First-principles data

| Compound | Symmetry | Theory | Calculated minimum direct energy gap [eV] |
|---|---|---|---|
| NaLiBr2 | P4/mmm | DFT-LDA | 4.431 |